N12 gives a P atom occupying a Sb lattice site (P<sub>Sb</sub>) (3-fold site) in monoclinic barium antimonide BaSb<sub>3</sub> [C2/m] (1 in 24) (remark: doubtful: it includes the strain energy of another functional's geometry) a substitution energy of 0.29 eV. r2SCAN+D3(BJ)-ATM gives a F atom occupying an O lattice site (F<sub>O</sub>) (site 2 of 4) in monoclinic TiCaGe<sub>2</sub>O<sub>7</sub> [C2] (1 in 21) (remark: doubtful: it includes the strain energy of another functional's geometry) a substitution energy of 0.53 eV. PET-OMat-S (machine-learned potential) gives a Te atom occupying a S lattice site (Te<sub>S</sub>) (site 6 of 6) in triclinic Hg<sub>3</sub>Cd<sub>4</sub>S<sub>6</sub>Se [P1] (1 in 12) a substitution energy of 0.33 eV. PBEsol predicts that Cd substituting for Ga (9-fold site) in SrAu6Ga4 [P-6m2] (1 in 12) has a substitution energy of 0.42 eV.